First-principles data

Rb2KTlI4 in #10
functional: DFT-PBEsol
formation energy per atom: -1.4 eV/atom

Ta6C3N in #146
functional: OFR2
remark: doubtful: it includes the strain energy of another functional's geometry
formation energy per atom: -0.8 eV/atom

CsLaS2 in #160
functional: rSCAN
formation energy per atom: -2.1 eV/atom

LiSr2AuO4 in #123
functional: DFT-r2SCAN
formation energy per atom: -2.1 eV/atom